Computed values

- Zn₃Cd₃SeTe₅ (space group P2/m), at 3 GPa: HSE06 calculated energy band gap 0.00 eV
- SnMgSTe (space group P4/mmm), at 2 GPa: HSEsol calculated energy band gap 0.00 eV
- Hf-Ag-In compound Hf₄AgIn₃ (space group I4/mmm), under biaxial strain of +1% in the (100) plane: r²SCAN calculated energy band gap 0.00 eV
- delafossite CuYO₂ (space group R3̄m): GGA-PBEsol calculated energy band gap 2.64 eV; vs measured: CuYO2 (phase not stated): optical gap = 3.5 eV